Crystal & Symmetry & Functional & Remark & Energy of mixing from LiSbS2 and LiSbSe2 in the C2/c structure [meV/atom] \\
\hline
Li2Sb2SeS3 & P1 & WC & doubtful: it includes the strain energy of another functional's geometry & 8.922 \\